Calculated properties

* (-111)-oriented monoclinic ZrO2 after surface hydroxylation (4.5 × 10¹⁴ OH/cm² in bridging sites), surface O atom (bonded to 3 Zr, and to Si of the adsorbate; 0.8 Å below the adsorbate-free surface's top heavy atom) beside intact adsorbed SiHCl3, coverage = 0.75/nm2: r2SCAN+rVV10 (remark: at best metastable, as a reacted form is lower; a bond of the surface opens) smallest bond length d(O–Zr) 2.29 Å, largest bond length d(O–Zr) 2.34 Å, O–Si(ads) bond length 1.77 Å